{"formula": "trigonal LiSrZnF6", "sg": "P312, trigonal", "case": "neutral interstitial lithium (Li_i), 27-atom cell", "xc": "DFT (r2SCAN)", "displacement d_max of the most displaced host atom [angstrom]": 0.275}
{"formula": "orthorhombic LiTiNO", "sg": "Pmmn, orthorhombic", "case": "neutral lithium on the titanium site (Li_Ti), 32-atom cell", "xc": "hybrid DFT (HSE06)", "theoretical HOMO-LUMO energy gap ΔEHL [eV]": 0.000}